Formula; Symmetry; Case; Method; Remark; Result
Si (silicon); Fd3̄m; Lomer edge dislocation with an As interstitial, Burgers vector 1/2⟨110⟩, line along ⟨110⟩, glide plane (001), core structure: 5/7 ring, one defect per 15.4 Å of line; DFT-r2SCAN; "this method missed its lab check; the crystal between the cell's cores is strongly sheared"; "defect–dislocation binding energy at EF = EV + 0.21 eV, positive for attraction 3.05 eV; defect–dislocation binding energy at EF = EV + 0.54 eV, positive for attraction 3.35 eV"
diffusion of the interstitial C in bulk IrAl; -; -; RPBE; the same calculation in r2SCAN missed its lab check; activation energy for migration 0.15 eV
gas-phase dissociative ionization e⁻ + TeH(NHtBu) → TeH⁺ + NHtBu + 2 e⁻; -; -; ωB97M-V//ωB97X-D3(BJ); not checked against measurements; reaction threshold energy from thermochemistry at 0 K 10.98 eV
F-terminated m-ZrO₂(1̄11) (18.0 F nm⁻²); -; ligand transfer F* + AlCl2(CH3) → Cl* + AlFCl(CH3), which hands Cl to a top Zr atom (originally bonded to 5 F and 3 O), 1.33 nm^2 surface supercell; HSE06-D3(BJ)//r2SCAN+rVV10; "r2SCAN+rVV10 missed its lab check on barriers; a higher saddle may lie on the way; a more strongly bound state lies off this path; the barrier may be largely the molecule's release from another site; the starting site has a lower form; the surface is metastable, as it has a lower form"; overall activation energy with desorption included, taken as the largest climb from any state to a later one 1.69 eV
cubic diamond (carbon); -; hydrogen-beryllium pair (Hᵢ–Be_{C}), N↑ − N↓ equivalent to 1 μB at q = 0 and 0 μB at q = -1; HISS; such values missed their lab check; "luminescence band width at 0 K for capture of an electron by the defect with charge 0 0.56 eV; emission bandwidth at 0 K for hole capture by a center of charge -1 0.44 eV"
reactant complex for gas-phase abstraction from RuH₂(PF₃)₄ by atomic chlorine to give RuH(PF₃)₄ and HCl; -; spin multiplicity 2; ωB97X-D3(BJ); -; "Ru-H bond length (bond that breaks during the reaction) 1.61 angstrom; MBO of the Ru–H bond that breaks in the reaction 0.78; r(Cl–H) for the bond made in the reaction 2.60 angstrom; Cl-H Mayer bond order (bond formed by the reaction) 0.03"
monoclinic gallium oxide; -; beryllium dopant on a gallium site (BeGa), charge +1, spin 1, on the Ga site with 4 O at a mean 1.84 Å, about C1 symmetry, nucleus: O with 1 Be at 1.73 Å and 2 Ga at 1.93 to 2.13 Å, 2.67 Å from the atom with the most spin; PBEsol on HSE06 geometries; a lower, rearranged state exists; "Fermi contact hyperfine coupling a_iso of ¹⁷O -16.4 MHz; A_dip(¹⁷O) (A∥ = A_iso + 2A_dip) -42.5 MHz; ¹⁷O quadrupole coupling constant -5.47 MHz; site spin magnetisation (Voronoi-cell integration) 0.558 electrons"
dissociation of adsorbed Si₂Cl₆ into 2 adsorbed SiCl₃ on the Co/Si-terminated CoSi₂(110) surface; -; -; harmonic transition-state theory on RPBE//rev-vdW-DF2; "DFT didn't follow the whole path; the reactant is unbound in this method, so this means little"; "log10 k_fwd (s⁻¹) at 200 °C 5.0; log10 k_fwd (s⁻¹) at 300 °C 6.2; log10 k_fwd (s⁻¹) at 400 °C 7.1"
HfO2; Pca21; Sr on Hf's site, charge -1, spin 1/2, about C1 symmetry, nucleus: O with 1 O at 2.07 Å, 2 Hf at 2.08 Å and 1 Sr at 2.33 Å, with the most spin; DFT-HSE06; "this charge is never the stable one; the electron may be partly the host's own"; spin-up minus spin-down p occupation in the atom's PAW sphere 0.513 electrons
an extra Pt atom in amorphous Ni50Ta50; -; relaxed from the largest voids, mean over sites; DFT-r2SCAN; a learned potential made the glass; "Bader charge of Pt at its equilibrium site -1.44 e; volume enclosed by the zero-flux surfaces around Pt at its equilibrium site 19.8 Å³; on-site magnetic moment of platinum in its relaxed configuration 0 μ_B; minimum interatomic distance to Pt at its resting site 2.51 angstrom"
Ru2Si; Pnma; free-standing 0.4 nm thick (010) film, 2 atomic layers, 300 K, current along [100]; RPBE on rescaled r2SCAN geometries; "not checked against measurements; very sensitive to the Fermi level"; "conductance per unit width in the ballistic limit 2.42 G₀/nm; specific ballistic conductance Gb/A 0.463 ×10¹⁵ S/m²; ballistic conductance per area normalized to the bulk value 0.925; conductivity normalised by its bulk value at the same constant τ 1.00"
hydroxylated α-Al2O3(0001), with 15.3 bridging OH per nm²; -; "gain peak (mostly the O-H stretch of hydrogen-bonded OH bonded to two Al; the higher in wavenumber of 2 such) in the infrared difference spectrum (after less before, reacting groups only, field normal to the surface, 20 cm-1 line width) of the step O-H* + MoOCl4 → O-MoOCl3* + HCl, 1.4 nm² cell"; r2SCAN+rVV10; "not checked against measurements; the product may have lower forms"; per-cell gain in infrared absorption intensity, given as that of one equally tall line 110 km/mol
α-cristobalite SiO₂(101) with a single-silanol density of 4.9 nm⁻²; -; band of the antisymmetric Si-O stretch of O bonded to two Si (one mode per cell) at the reacting site after the step O-H* + Si(nPr)Cl3 → O-Si(nPr)Cl2* + HCl, supercell cross-section 1.6 nm²; DFT-PBEsol; "not checked against measurements; the product may have lower forms; rough, from few k-points"; absolute IR intensity A per cell (E ∥ surface, both directions summed) 5.9 km/mol
the gas-phase protolysis MoF6 + CH3SH → Mo(CH3S)F5 + HF; -; -; transition-state theory with Eckart tunneling on r2SCAN-D4//ωB97X-D3(BJ); the same calculation in ωB97M-V missed its lab check on rates; "log10 of the bimolecular rate constant in cm³/(molecule·s) at 100 °C (high-pressure limit) -21.4; log10 of the bimolecular rate constant in cm³/(molecule·s) at 200 °C (high-pressure limit) -19.9; log10 of the bimolecular rate constant in cm³/(molecule·s) at 300 °C (high-pressure limit) -18.8; log10 of the bimolecular rate constant in cm³/(molecule·s) at 400 °C (high-pressure limit) -18.1"
tetragonal strontium titanate; I4/mcm; gold dopant on a titanium site (AuTi), N↑ − N↓ equivalent to 1 μB at q = 0 and 0 μB at q = -1; DFT-HSE06; "one charge is never the lowest (negative U); depends on the cell's size; may include a distortion of the host itself; such barriers missed their lab check, and real ones can be far lower"; "classical electron capture barrier at charge 0 from the configuration coordinate diagram 0.03 eV; Eb (Marcus), electron capture, q = 0 0.03 eV; classical thermal barrier for hole capture from the 1D configuration-coordinate model, starting charge state -1 0.10 eV; activation barrier for capture of a hole at charge -1, Marcus model 0.07 eV"
gas-phase proton-transfer reaction Ti(NH₂)Br₃ + NH₃ → Ti(NH₂)₂Br₂ + HBr; -; -; ωB97M-V//ωB97X-D3(BJ); this method missed its lab check on transition metals' reaction enthalpies; "enthalpy of reaction at 298 K 59.9 kJ/mol; ΔrG(100 °C, 1 bar) 64.3 kJ/mol; ΔrG(200 °C, 1 bar) 64.6 kJ/mol; ΔrG(300 °C, 1 bar) 64.6 kJ/mol; ΔrG(400 °C, 1 bar) 64.4 kJ/mol"
amorphous InGaZnO₄ slab bearing 6.9 OH per square nanometer of surface; -; band of the bend of OH bonded to Ga and In (one mode per cell) at the reacting site before the step O-H* + ZnEt2 → O-ZnEt* + C2H6, supercell cross-section 1.2 nm²; DFT-PBEsol; "not checked against measurements; one small patch, and a learned potential made the glass"; surface-normal component of the infrared intensity per cell 6.7 km/mol
Ti-alloyed polar Pca2₁ ZrO₂ with Ti on 12.5% of cation sites; -; ε = 0% (biaxial), (111) film, Zr₂₈Ti₄O₆₄ SQS supercell, uniform P reversal along the tetragonal-mediated path; DFT (LDA); not checked against measurements; "polarisation switching barrier 40.5 meV per formula unit; E_reversed − E_initial (dopants fixed in place) 2.5 meV per formula unit; Ps = ΔP/2 along the c axis 57.6 μC cm⁻²"
a-InGaZnO (In:Ga:Zn = 5:1:3); -; O atom (neighbours Ga at 1.90 Å (which has 4 O), Zn at 1.91 Å (4 O), In at 2.13 Å (6 O), Ga at 2.25 Å (5 O)), defect-free, melt-quenched sample 6, broadened by 1 eV, energy scale aligned to the experimental peak of ZnO; r2SCAN with a full core hole; "not checked against measurements; a learned potential made the glass"; "O K-edge σ_abs at peak 1 of 2 0.96 Mb; maximum cross-section σ_max of O K-edge absorption peak 2 of 2 1.21 Mb"
complex of one oxygen vacancy and one added hydrogen atom near the boundary between an amorphous Al₂O₃ film and bixbyite-phase In₂O₃(001); -; 0.0 Å deep in a-Al₂O₃, measured from interface 2; DFT-r2SCAN; "one site in one model; includes a wider rearrangement of the stack; a lower structure may be missing; the passivant doesn't stay bonded at the defect; its depth differs with its charge; not checked against measurements"; binding energy (positive if bound) relative to interstitial H 4.9 Å into the amorphous Al2O3 (Fermi level at the CBM of bixbyite In2O3) 0.31 eV
tungsten at the coincidence-lattice interface of copper (111) with the titanium-terminated (111) face of TiN; -; area per solute 0.66 nm², supercell with 4:3 surface cells, rotation angle 30°, in-plane strains in TiN of -2.4% and -2.4%; DFT-PBEsol; "not checked against measurements; an idealized interface, with no sites tried inside the TiN"; solute binding energy at the most stable site relative to a substitutional site in bulk Cu, negative if bound -0.83 eV
the reaction SiH3Cl* → SiH2Cl* + H* on Ni-terminated δ-Ni2Si(100) (axes b < a < c) precovered with 2.9 PF3 per nm²; -; 1.05 nm² cell; optB88-vdW//rev-vdW-DF2; "the same calculation in rev-vdW-DF2 missed its lab check on clean surfaces' barriers; the layer rearranges into a higher form than its reference, and a lower one may exist"; ETS − E(separately adsorbed products) 0.25 eV
diffusion of the interstitial C along the coincidence interface of Al3Sc(111) with N-terminated WC-type TaN(0001); -; 1:4 surface unit cells, twist angle 0°, in-plane strain in TaN of -1.6% and -1.6%; DFT-r2SCAN; "this method missed its lab check; an idealized interface"; energy of the defect at the boundary minus that of the same defect in bulk Al₃Sc -0.10 eV
cubic zinc sulfide; -; vacancy-silver pair (VS–AgZn), charge +1, atom: S with 3 Zn at 2.28 to 2.31 Å and 1 Ag at 2.42 Å, 2.4 Å from the defect; DFT-r2SCAN; -; "S Bader charge q (ground state) -0.90 e; change in S Bader charge relative to the perfect crystal 0.04 e"
gaseous SeH(NHtBu); -; name: (tert-butylamido)hydridoselenium; ωB97M-V//ωB97X-D3(BJ); not checked against measurements; "vertical IE 8.84 eV; adiabatic electron affinity (AEA) with the anion as a loose complex of fragments 0.38 eV; vertical detachment energy of the anion (weakly bound fragments) 2.57 eV"
MgO (magnesium oxide); -; fluorine-boron pair (FO–BMg), charge +2, atom: B with 3 O at 1.40 to 1.41 Å and 3 Mg at 2.44 Å, part of the defect; HSE06 ΔSCF on r2SCAN geometries; such values missed their lab check, which had only other elements; B 1s binding energy minus that of boron substituting for magnesium in charge state +1 0.29 eV
TiN (titanium nitride); Fm3̄m; vacancy-mediated migration of rhodium, substituting for N, as a complex with a vacant N site; DFT-r2SCAN; -; "Bader atomic charge of rhodium in the transition-state configuration -1.19 e; local magnetic moment on Rh in the transition state 0 μ_B; defect relaxation volume in the saddle-point configuration 19.7 Å³; shortest Rh–N separation in the transition-state geometry 2.15 angstrom; shortest Rh–Ti separation in the transition-state geometry 2.22 angstrom"
bare Au(111); -; ordered monolayer of the alcohol C4H10O (R-OH → RO* + ½ H2, R = butyl), 4.58 molecules per nm², 1 per cell; r2SCAN+rVV10 on rev-vdW-DF2 geometries; "not checked against measurements; without the herringbone reconstruction"; "monolayer formation energy per molecule from the uncoated substrate and the vapor (negative values favorable) 0.53 eV; work function of the bare surface 5.25 eV"
a Si vacancy near the interface of SiO2 on relaxed Si0.5Ge0.5(001); -; 8.9 Å into the Si0.5Ge0.5 from interface 2, at a site bonded to 2 Ge + 2 Si; DFT-HSE06; "one site in one model; one charge is only metastable; a nearby site is lower; a lower state of another sort isn't counted; this method missed its lab check"; "ε_vert(-3→-4) − E_VBM(Si₀.₅Ge₀.₅) 1.49 eV; lattice relaxation energy following the vertical -3 → -4 transition 0.18 eV; ε_vert(-4→-3) − E_VBM(Si₀.₅Ge₀.₅) 1.19 eV; lattice relaxation energy following the vertical -4 → -3 transition 0.11 eV; offset ΔQ of the potential energy minima in the configuration coordinate diagram, -3/-4 3.0 amu^½ Å"
HfZrO₄ (HZO); Pc; scandium-carbon pair (ScHf–CO), polar orthorhombic phase, Hf and Zr in alternate (001) planes, charge +2, at a 3-fold site of O, C1 symmetry, local vibrational mode: the highest of 2, mainly a stretch of O-C; PBEsol at r2SCAN's lattice; its lab check passed, but had no case like this; harmonic frequency 1136 cm^-1
NiAl (nickel monoaluminide); Pm3̄m; vacancy-mediated migration of silicon, from substitutional Si on the Ni sublattice plus an Ni vacancy, the most stable pair having Si on an Al site; DFT-r2SCAN; -; "local magnetic moment on Si in the transition state 0 μ_B; defect relaxation volume in the saddle-point configuration 9.1 Å³; shortest Si–Ni separation in the transition-state geometry 2.08 angstrom; shortest Si–Al separation in the transition-state geometry 2.51 angstrom"
short-circuited IrO₂(100)/Hf₀.₅Zr₀.₅O₂(001)/IrO₂(100) capacitor with a polar Pca2_1 film and O-terminated electrodes; -; 8 cation planes thick, ordered alloy, rutile IrO2 strained to fit the film, abrupt single-domain model, polarization counted from cubic fluorite, with 1/2 O added for each outermost cation at its top interface, polarized toward the top interface, reached by spontaneous reversal from the opposite polarity; r2SCAN+rVV10; not checked against measurements; through-thickness electric field in the film (positive along P, negative against it) -5.8 MV/cm